With PET-OMat-S (machine-learned potential), we obtain for Ge2Ni3Pd (space group P4mm) a ΔEf of -0.34 eV per atom.
Calculations on Pb3SSeTe (space group C2/m) (ε_biax = +2.4% in the (100) plane) with r2SCAN+rVV10 yield a cell volume per atom of 30.2 A^3/atom.
With AK13, we obtain for tetragonal perovskite barium titanium oxide a computed minimum vertical band gap of 2.697 eV. As measured, it has a smallest direct gap of 3.13 eV (tetragonal, single crystal, 298 K, from k^2 extrapolation, optical absorption edge).
Calculations on InGa5BAs7 (space group R3m) with PET-OMAD-S (machine-learned potential) yield a C44 of 31.36 GPa, a Poisson's ratio from the Hill-averaged bulk and shear moduli of 0.274, a Vickers hardness HV from an empirical formula of 5.395 GPa, a longitudinal sound speed in the polycrystalline material of 4.633 km/s, a S-wave velocity of the polycrystalline material of 2.583 km/s and a θD from the mean sound velocity of 305.0 K.